Computed values

- tetragonal sodium copper fluoride Na3Cu2F5 [I4/mmm], (110)-oriented surface, 7.1 Å film: PBE+U+D3(BJ) (remark: doubtful: it includes the strain energy of another functional's geometry) surface energy 0.55 J/m2
- orthorhombic tantalum vanadium hydride TaVH [Fdd2], (010)-oriented surface, 9.1 Å film: r²SCAN+rVV10 (remark: doubtful: it includes the strain energy of another functional's geometry) surface energy 2.30 J/m2
- zinc-blende CdS [F-43m], (110)-oriented surface, 4.2 Å film: GGA-PBE surface energy 0.28 J/m2
- WZ AlAs, (11-20)-oriented surface, 8.0 Å film: r²SCAN+D3(BJ) (remark: doubtful: it includes the strain energy of another functional's geometry) surface energy 0.92 J/m2
- alpha-GaN, (10-10)-oriented surface, 11.0 Å film: vdW-DF2 (remark: doubtful: it includes the strain energy of another functional's geometry) surface energy 1.69 J/m2
- trigonal intermetallic CoNiCu [P3m1], (11-20)-oriented surface, 3.7 Å film: PET-OMat-S (machine-learned potential) surface energy 2.19 J/m2
- rhombohedral indium gallium aluminum arsenide InGa2Al2As5 [R3m], (11-20)-oriented surface, 6.1 Å film: PET-OMat-S (machine-learned potential) surface energy 0.59 J/m2
- C54 TiGe2, (001)-oriented surface, 11.0 Å film: r2SCAN meta-GGA (remark: doubtful: it includes the strain energy of another functional's geometry) surface energy 1.66 J/m2
- rhombohedral intermetallic NiPt [R-3m], (10-10)-oriented surface, 6.3 Å film: GGA-PBE surface energy 1.90 J/m2
- TiO2(B) [C2/m], (100) surface, 5.9 Å film: rigid-ion Morse (force field) surface energy 1.02 J/m2; vs experiment: TiO2 (rutile, P42/mnm): mean surface energy = 2.2 J/m² (surface enthalpy)
- monoclinic titanium tin antimonide Ti3Sn2Sb2 [C2/m], (100)-oriented surface, 13.1 Å film: GGA-PBEsol surface energy 1.56 J/m2
- cubic vanadium cobalt silicide VCoSi [F-43m], (110)-oriented surface, 9.6 Å film: DFT-LDA (remark: doubtful: it includes the strain energy of another functional's geometry) surface energy 3.17 J/m2
- tetragonal intermetallic CoRuAl2 [P4/mmm], (110)-oriented surface, 8.2 Å film: GGA-PBEsol surface energy 2.49 J/m2
- lautite (CuAsS) [Pnma], (100)-oriented surface, 16.9 Å film: PET-OMAD-S (machine-learned potential) surface energy 0.43 J/m2
- orthorhombic Pd2GeSi [Pmn21], (100)-oriented surface, 5.2 Å film: PET-OMat-S (machine-learned potential) surface energy 1.04 J/m2
- zinc-blende GaAs [F-43m], (110)-oriented surface, 8.0 Å film: GGA-PBEsol surface energy 0.68 J/m2; vs experiment: surface energy = 0.87 J/m² ((110) face, fracture energy, fracture experiments)
- WMo5 [C2/m], (100) surface, 15.4 Å film: SevenNet-0 (machine-learned potential) surface energy 2.82 J/m2
- Fe2CoPd [P4/mmm], (110) surface, 3.8 Å film: EAM (force field) surface energy 1.76 J/m2
- tetragonal hafnium silicide Hf3Si2 [P4/mbm], (100)-oriented surface, 7.0 Å film: r2SCAN meta-GGA surface energy 2.52 J/m2
- hexagonal intermetallic AlZr [P-6m2], (11-20)-oriented surface, 7.7 Å film: vdW-DF (remark: doubtful: it includes the strain energy of another functional's geometry) surface energy 1.26 J/m2
- InGa2Sb3 [I-4m2], (100) surface, 8.9 Å film: GGA-PBEsol surface energy 0.49 J/m2
- rock-salt PbSe, (110)-oriented surface, 10.8 Å film: revPBE (remark: doubtful: it includes the strain energy of another functional's geometry) surface energy 0.39 J/m2
- orthorhombic zirconium silicide ZrSi2 [Cmcm], (001)-oriented surface, 3.7 Å film: GGA-PBE (remark: doubtful: it includes the strain energy of another functional's geometry) surface energy 1.64 J/m2
- WC-type VC, (11-20)-oriented surface, 7.0 Å film: GGA-PBEsol surface energy 2.79 J/m2; vs experiment: VC (Fm-3m): mean surface energy = 1.35 J/m²
- rhombohedral TaSiC2 [R3m], (11-20)-oriented surface, 6.4 Å film: SevenNet-l3i5 (machine-learned potential) surface energy 1.82 J/m2
- orthorhombic La4N2S3 [Pnnm], (100)-oriented surface, 6.8 Å film: GGA-PBE surface energy 0.66 J/m2
- tetragonal intermetallic MoFePt2 [P4/mmm], (110)-oriented surface, 3.8 Å film: EAM (force field) surface energy 2.46 J/m2
- InScN2 [P3m1], (11-20) surface, 7.1 Å film: GGA-PBEsol surface energy 1.54 J/m2
- orthorhombic intermetallic TiMo [Cmmm], (100)-oriented surface, 14.3 Å film: SevenNet-l3i5 (machine-learned potential) surface energy 2.13 J/m2
- tetragonal Pb4TeSSe2 [I4/mmm], (100)-oriented surface, 15.4 Å film: r²SCAN+rVV10 (remark: doubtful: it includes the strain energy of another functional's geometry) surface energy 0.36 J/m2
- orthorhombic molybdenum boride MoB4 [Immm], (110)-oriented surface, 7.6 Å film: GGA-PBE surface energy 1.98 J/m2
- InGa3As2Sb2 [P3m1], (11-20) surface, 10.7 Å film: r²SCAN+D3(BJ) (remark: doubtful: it includes the strain energy of another functional's geometry) surface energy 0.49 J/m2